Task: estimate the r2SCAN result for YRhAuIn (Pmmm).
Answer: calculated VBM–CBM gap 0.00 eV

Q: What does r2SCAN give for In5Ga2P3As4 (R3m) (on the lattice of In5Ga2P3Sb4)?
A: The calculated VBM–CBM gap is 0.00 eV.